Simulation summary

At the r2SCAN+D3(BJ) level, C2H16B9N [P21] (remark: doubtful: the cell isn't fully relaxed) shows a hole mass (harmonic mean over directions) of 3.317 m_e. At the EAM (force field) level, Fe2Pd3Ni [C2/m] shows a volume of 13.3 Å³/atom. At the r2SCAN+rVV10 level, Pt5Pd [P4/mmm] shows a density of states within about 0.2 eV of the Fermi level of 1.739 states/eV per atom. According to PBEsol, MnGaAl3 [Imma] has a net moment of 0.11 μB/atom. At the PBEsol level, NaUS4 [R-3m] shows a lowest optical phonon at the zone centre (negative if imaginary) of 74.53 cm⁻¹. According to HSE06, SnTiSe2Te2 [P3m1] (under an applied pressure of 1.5 GPa) has a density of states within about 0.2 eV of the Fermi level of 0.159 states/eV per atom. At the rSCAN level, TaCo5Al4 [P4/mmm] shows a density of states within about 0.2 eV of the Fermi level of 0.354 states/eV per atom. At the MACE-MPA-0 (machine-learned potential) level, BaNi3 [R-3m] ((0001) in-plane biaxial strain of +1.5%) shows an energy relative to the unstrained cell of 5.966 meV/atom and a mean in-plane stress, positive in tension of 3.079 GPa. According to HSE06+D3(BJ), C18H12N6NiS4 [P-1] (under an applied pressure of 4 GPa) has a computed band gap of 1.93 eV. At the HSEsol level, Cu3AsS4 [P-43m] (-2.4% biaxial strain in the (001) plane) shows a density of states within about 0.2 eV of the Fermi level of 0.092 states/eV per atom. According to PBEsol, In2SnF6 [C2/m] has a mean distance from the Sn site to its 6 nearest neighbours of 1.989 Å. At the r2SCAN level, MgIn2SiO6 [R-3] (on the lattice of MgY2SiO6) shows an elastic Debye temperature of 592.5 K. At the MACE-MPA-0 (machine-learned potential) level, TiPdGe [Pnma] (ε_[001] = +0.5%, uniaxial) shows an energy relative to the unstrained cell of 0.212 meV/atom and a uniaxial stress, positive in tension of 0.872 GPa. According to LDA, Cd3MgS2Se2 [Cmmm] (+1% uniaxial strain along [010], other dimensions held) has an energy relative to the unstrained cell of 0.719 meV/atom and a uniaxial stress, positive in tension of 1.385 GPa. According to PBEsol, CrMoIr2 [P2/m] has a density of 16.18 g/cm³, a mean distance to the nearest neighbour of 2.594 Å, a lattice constant a of 4.701 Å, a lattice constant b of 2.709 Å, a lattice constant c of 8.581 Å and a β of the conventional cell of 90.14 °. At the rev-vdW-DF2 level, POI3 [Pmn2_1] (ε_[001] = +0.5%, uniaxial) shows a volume of 36.8 Å³/atom. At the r2SCAN level, Nb4ZrFe5 [P4/mmm] (under an applied pressure of 6 GPa) (remark: doubtful: two programs disagree under PBEsol) shows a lattice constant c of 15.40 Å. At the r2SCAN level, LiNbO3-type ZnPbO3 shows a volume of 12.2 Å³/atom. According to SevenNet-l3i5 (machine-learned potential), ScGaO3 [C2/c] (remark: without LO-TO splitting) has a top optical phonon of 692 cm-1. According to PBEsol, AgAu2Pb [Cmc2_1] ((100) in-plane biaxial strain of -0.75%) (remark: doubtful) has a density of states within about 0.2 eV of the Fermi level of 0.373 states/eV per atom. At the PET-MAD-S 1.6 (machine-learned potential) level, Ag3CuCl8 [R-3m] shows a volume of 21.2 Å³/atom. At the PBEsol+U+D4 level, Mg2SrUO6 [R-3] (remark: without LO-TO splitting) shows a top optical phonon of 746 cm-1. At the LDA level, NiCo3Al4 [P4/mmm] shows a density of states within about 0.2 eV of the Fermi level of 0.588 states/eV per atom. At the PBEsol level, K2BaSnI6 [R3] (under an applied pressure of 4 GPa) shows a volume of 36.8 Å³/atom. At the PET-OMat-S (machine-learned potential) level, FeSi-type chromium monosilicide ((110) in-plane biaxial strain of +1.5%) shows an energy relative to the unstrained cell of 5.998 meV/atom and a mean in-plane stress, positive in tension of 5.189 GPa. According to PBEsol, LaLu2TaO7 [Cmcm] has a median energy of the optical transitions of 8.380 eV and a hole mass (harmonic mean over directions) of 1.474 m_e. At the EAM (force field) level, Co4CuAl5 [R-3m] (+3% biaxial strain in the (0001) plane, other dimensions held) shows an energy relative to the unstrained cell of 15.59 meV/atom and a mean in-plane stress, positive in tension of 5.158 GPa. At the N12 level, CeIrCoSi2 [F222] (remark: doubtful: it includes the strain energy of another functional's geometry) shows an energy of formation of -1.08 eV/atom. According to r2SCAN, Y2Zn17 [R-3m] (+2.4% biaxial strain in the (0001) plane) has a strain normal to the (0001) plane of -0.983 %. At the mTASK level, In2AlBP4 [Amm2] shows a computed band gap of 1.13 eV. According to PBEsol, CuCoSnS4 [Imma] (remark: without LO-TO splitting) has a top optical phonon of 399 cm-1. According to rev-vdW-DF2, Tl2RhF6 [Fm-3m] has a net moment of 0.11 μB/atom.